Calculated properties

* α-quartz SiO2 (P3221), vacancy of Si next to interstitial H, net spin 0 μB at charge -1 and 1 μB at charge -2: HISS (remark: a lower electronic state was found; one charge is never the lowest (negative U); one vibration describes it poorly; such barriers missed their lab check, and real ones can be far lower) classical barrier for electron capture at charge state -1 (configuration-coordinate diagram) 0.17 eV